{"formula": "La₃Pd₈Zn₃", "sg": "C2/m", "xc": "r²SCAN", "CIELAB lightness L*": 76, "CIELAB a*": 1, "yellowness (b*)": 1, "chroma C*": 2}
{"formula": "Mg₂InGa₄", "sg": "P1", "xc": "r²SCAN", "electron occupation of the 4p subshell per gallium atom": 2.4, "occupied Ga 4p band center relative to the Fermi level [eV]": -3.45}
{"formula": "AgC₁₂N₂H₈Cl", "sg": "C2", "xc": "r²SCAN+rVV10", "average Bader volume per Ag atom [Å³]": 22.1, "average Bader volume per C atom [Å³]": 9.9, "average Bader volume per N atom [Å³]": 13.2, "average Bader volume per H atom [Å³]": 6.3, "average Bader volume per Cl atom [Å³]": 31.6}
{"formula": "ZrAl2B6", "sg": "P6/mmm", "xc": "r²SCAN", "remark": "metallic, and in good metals electrons carry most of the heat", "Pugh's ratio B/G": 1.51, "longitudinal acoustic velocity [km s⁻¹]": 9.64, "shear sound velocity [km s⁻¹]": 5.71, "average acoustic velocity [km s⁻¹]": 6.33, "Debye temperature (ΘD) [K]": 900, "κL,min [W/m·K]": 2.7}
{"formula": "Sc₃As", "sg": "Cmcm", "xc": "r²SCAN", "electron occupation of the 3d subshell per scandium atom": 1.9, "occupied Sc 3d band center relative to the Fermi level [eV]": -1.42, "electron occupation of the 4s subshell per arsenic atom": 1.6, "occupied As 4s band center relative to the Fermi level [eV]": -11.69, "electron occupation of the 4p subshell per arsenic atom": 4.1, "occupied As 4p band center relative to the Fermi level [eV]": -3.77}
{"formula": "GaAl(PO4)2", "sg": "C2", "xc": "r²SCAN", "average Bader charge of Ga [e]": 2.07, "average Bader charge of Al [e]": 2.60, "average Bader charge of P [e]": 3.93, "average Bader charge of O [e]": -1.57}
{"formula": "ScPd₉Al₂", "sg": "P4/mmm", "xc": "r²SCAN", "ε2 at 0.5 eV excluding the intraband (Drude) term": 65, "ε2 at 0.75 eV excluding the intraband (Drude) term": 45, "ε2 at 1 eV excluding the intraband (Drude) term": 34, "ε2 at 1.25 eV excluding the intraband (Drude) term": 22, "ε2 at 1.5 eV excluding the intraband (Drude) term": 24, "ε2 at 2 eV excluding the intraband (Drude) term": 25}
{"formula": "Fr(NH₃)₂NH₂", "sg": "C222₁", "xc": "r²SCAN+rVV10", "NN N–H separation [Å]": 1.02, "NN Fr–N separation [Å]": 3.18}